Formula	Space group	Case	Method	r_min(W–Zn), charge state q = +3 [Å]	r_min(W–Zn), charge state q = +2 [Å]	r_min(W–Zn), charge state q = +1 [Å]	r_min(W–Zn), charge state q = 0 [Å]	r_min(W–Zn), charge state q = -2 [Å]
zinc telluride (ZnTe)	#216	W at an interstitial site	DD-RSH-CAM	2.89	2.72	2.68	2.69	2.55